First-principles data

wurtzite GaN with Y on 8.33% of the cation sites, (0001) film at +2% biaxial strain, one quasi-random Ga44Y4N48 cell, uniform polarization reversal through the layered hexagonal structure
functional: DFT-LDA
remark: the same calculation in r2SCAN+rVV10 missed its lab check; real films switch at far lower fields
theoretical intrinsic coercivity from the steepest slope of the polarization-reversal path, forward: 34.2 MV/cm
Ec (intrinsic, max. path slope, backward): 34.2 MV/cm

gaseous SbOCl, name: chlorooxoantimony
functional: ωB97M-V//ωB97X-D3(BJ)
O 2p character of the orbital vacated on vertical ionization: 78 %
Cl 3p character of the orbital vacated on vertical ionization: 12 %
Sb 5s character of the orbital vacated on vertical ionization: 5 %
root-mean-square radius of the orbital emptied on vertical ionisation: 1.5 Å

cubic carbon (C) (space group Fd-3m, cubic), [100] tensile test at a constant confining pressure of 8 GPa, other stresses relaxed, stress and strain measured from the hydrostatically compressed state
functional: r2SCAN meta-GGA
remark: not checked against measurements
ideal tensile strength σ_ideal at the first Cauchy stress maximum: 231.1 GPa
engineering strain corresponding to the ideal tensile strength: 37.5 %

wurtzite AlN (space group P63mc), Mo on Al's site, in its lowest form at each charge
functional: HSE06 hybrid DFT
remark: the spin is unsure; not checked against measurements
formation energy relative to the unstrained crystal at -1.5% hydrostatic volume strain, defect charge 0: 108 meV
formation energy relative to the unstrained crystal at +1.5% hydrostatic volume strain, defect charge 0: -105 meV
formation enthalpy change of the defect in charge state 0 with -2% equibiaxial strain in the (001) plane: 396 meV
formation enthalpy change of the defect in charge state 0 with +2% equibiaxial strain in the (001) plane: -367 meV
formation energy at -1% strain under [100] uniaxial stress relative to the unstrained crystal, charge state 0, energetically most favourable orientation: 50 meV
formation energy at +1% strain under [100] uniaxial stress relative to the unstrained crystal, charge state 0, energetically most favourable orientation: -83 meV

InGaZnO4 in the amorphous phase, O atom (bonded to 1 In, 1 Ga and 1 Zn; 3.01 Å from the defect) at interstitial H (charge -1; as H on metal; nearest metals Ga at 1.6 Å, Zn at 1.7 Å, In at 2.9 Å, Zn at 3.0 Å and Zn at 3.5 Å)
functional: r2SCAN meta-GGA
remark: such values missed their lab check; a learned potential made the glass; usually not the lowest form at this charge; includes a lasting rearrangement of the glass
C_Q(¹⁷O): 5.23 MHz
EFG asymmetry parameter η: 0.14

an extra Si atom in amorphous Ta36Si14N50, relaxed from the largest voids, mean over sites
functional: RPBE on r2SCAN geometries
remark: the same calculation in r2SCAN missed its lab check; a learned potential made the glass; some hops don't start from their lowest state; the glass settled further at some sites; single hops understate the barrier to diffusion
lowest hopping barrier (single jump): 1.06 eV
solution energy at the transition state of the lowest-barrier hop (bulk Si reference): 1.85 eV

Si–C cleavage reaction of Si(OH)3-CH2SiH3 (a cluster modeling SiC or SiCO) with HF in water, 2 additional explicit water molecules, 1 M etchant, associative pathway, not the lowest path found
functional: ωB97M-V/SMD//B3LYP-D4
remark: this method missed its lab check
Gibbs energy of activation at 25 °C taken as the largest increase from the reactants or any preceding minimum: 166.6 kJ/mol

reaction intermediate of NbF5 + Al(CH3)2Cl → NbClF4 + Al(CH3)2F (ligand exchange, gas phase), spin multiplicity 1, containing both the breaking and the forming bonds
functional: PW6B95-D3(BJ)//ωB97X-D3(BJ)
remark: not checked against measurements
relative enthalpy at 298 K (vs. separated reactants): -117.1 kJ/mol

gas-phase dissociation Ir(CO)(PMe3)⁺ → Ir(PMe3)⁺ + CO
functional: ωB97M-V//ωB97X-D3(BJ)
remark: not checked against measurements; includes a large, rough spin-orbit shift
dissociation energy (T = 0 K): 1.97 eV

two-atom system of uncharged Ag and La in free space, lowest-energy electronic solution found
functional: scalar-relativistic r2SCAN
ΔE from the lowest to the next-lowest electronic configuration found at R = 0.9 Å: 0.03 eV
ΔE from the lowest to the next-lowest electronic configuration found at R = 1 Å: 0.49 eV
ΔE from the lowest to the next-lowest electronic configuration found at R = 1.1 Å: 0.94 eV
ΔE from the lowest to the next-lowest electronic configuration found at R = 1.2 Å: 0.95 eV
ΔE from the lowest to the next-lowest electronic configuration found at R = 1.3 Å: 0.94 eV
ΔE from the lowest to the next-lowest electronic configuration found at R = 1.4 Å: 0.85 eV

α-quartz SiO2 (space group P3221), Ge on Si's site next to interstitial O, charge +2, spin 1, about C1 symmetry, nucleus: O with 1 O at 1.22 Å, part of the defect and with the most spin
functional: HSE06 hybrid DFT
p-orbital spin population in the atom's PAW sphere: 1.000 electrons

Rh(cyclo[C(CHCH3)CHCHCHCH]) adsorbed on Rh(211)
functional: rev-vdW-DF2
shortest Rh-Rh bond length at the adsorbate/surface interface: 2.55 Å
nearest surface Rh distance from adsorbate C: 2.14 Å
length of the Rh–C bond in the adsorbed state: 2.05 Å
longest C–C bond in the adsorbed species: 1.52 Å

gas-phase electron-impact dissociative ionization AlBr2I + e⁻ → I⁺ + AlBr2 + 2e⁻
functional: ωB97M-V//ωB97X-D3(BJ)
remark: not checked against measurements
thermochemical threshold at 0 K: 13.69 eV

the gas-phase reaction PH2(NEtMe) → PH2 + NEtMe
functional: a collision-limit estimate on CCSD(T)//PBE0-D3(BJ)
remark: not checked against measurements
log10(k∞,max/s⁻¹) at 200 °C: -11.1
log10(k∞,max/s⁻¹) at 300 °C: -5.9
log10(k∞,max/s⁻¹) at 400 °C: -2.2

tetragonal BaNb4O6 (space group P4/mmm, tetragonal), r2SCAN-optimized geometry
functional: LAK
ballistic conductance per unit area across the (001) plane: 0.240 ×10¹⁵ S/m²
ballistic conductance per unit area across the (100) plane: 0.314 ×10¹⁵ S/m²
ballistic conductance per unit area across the (110) plane: 0.272 ×10¹⁵ S/m²
ballistic conductance per unit area across the (101) plane: 0.315 ×10¹⁵ S/m²
ballistic conductance per unit area across the (111) plane: 0.289 ×10¹⁵ S/m²

vacuum-separated Hf0.5Zr0.5O2 (011) slab containing 8 cation layers and constructed from the monoclinic structure (space group P21/c), Hf and Zr ordered on alternate planes, bare slab biaxially strained by -3%
functional: HSE06 on r2SCAN+rVV10 geometries
remark: not checked against measurements; the k-mesh can miss a band edge
ionisation energy on the higher-vacuum-level side: 8.03 eV
IP (surface with the lower vacuum level): 7.93 eV
electron affinity Eea of the termination with the higher vacuum energy: 2.58 eV
electron affinity of the surface with the lower vacuum level: 2.49 eV
calculated band gap (counting any surface states): 5.45 eV